r2SCAN with HSE06 band edges run on CuAu-ordered GaAs₀.₅P₀.₅, P vacancy (V_P), at the defect's most favorable μ limit (remark: further charges may be stable) finished: energy of formation for net charge -3 with the electron chemical potential at the VBM = 7.14 eV
r2SCAN with HSE06 band edges run on Mg₆SnO₈ (space group Fm3̄m), Li substitutional on Mg (Li_Mg), at the defect's most favorable μ limit (remark: further charges may be stable; The perfect crystal gains by a distortion that a defect or a carrier set off in another calculation, so it is probably unstable at 0 K, and these numbers are for the undistorted form) finished: energy of formation for net charge +1 with the electron chemical potential at the VBM = 2.38 eV, energy of formation for net charge 0 with the electron chemical potential at the VBM = 1.42 eV, energy of formation for net charge -1 with the electron chemical potential at the VBM = 2.76 eV
r2SCAN+rVV10 with HSE06 band edges run on RbKS (space group Pnma), K vacancy (V_K), at the defect's most favorable μ limit (remark: further charges may be stable) finished: energy of formation for net charge 0 with the electron chemical potential at the VBM = 0.98 eV, energy of formation for net charge -1 with the electron chemical potential at the VBM = 1.94 eV
r2SCAN+rVV10 with HSE06 band edges run on Mg2TeSe (space group I-42d), interstitial Se, in the growth that favours it most (remark: further charges may be stable) finished: energy of formation for net charge +2 with the electron chemical potential at the VBM = 1.57 eV, energy of formation for net charge +1 with the electron chemical potential at the VBM = 1.54 eV, energy of formation for net charge 0 with the electron chemical potential at the VBM = 2.14 eV, energy of formation for net charge -2 with the electron chemical potential at the VBM = 7.27 eV